Calculated properties

Task: estimate the r2SCAN+rVV10 result for AgHgBr3 (Cmc21, No. 36).
Answer: energy above hull 31 meV/atom, cohesive energy 2.14 eV/atom, density 6.25 g/cm³ and formation energy with spin-orbit coupling -0.465 eV/atom

Q: What does DFT-r2SCAN give for the 99Ru Mössbauer effect in HfCo2RuB (P4/mmm, No. 123)?
A: The isomer shift against Ru metal (Ru) is -0.13 mm/s, the quadrupole coupling (Ru) is -0.65 mm/s, the field gradient Vzz (Ru) is -8.39 ×10²¹ V/m² and the field gradient's asymmetry (Ru) is 0.00.